Simulation summary

With LAK on r2SCAN geometries, we obtain for an O atom (bonded to 2 In, 1 Ga and 1 Zn; 3.30 Å from the defect) at an O vacancy (charge +2; the missing O was bonded to 2 In and 1 Ga; nearest metals In at 2.2 Å, Ga at 2.3 Å, In at 2.4 Å, In at 3.3 Å and Ga at 3.6 Å) in low-density amorphous InGaZnO4 (5.53 g/cm³) (remark: such values missed their lab check; a learned potential made the glass; the sign means little, as η is near 1) a quadrupole coupling C_Q of ¹⁷O of -2.79 MHz.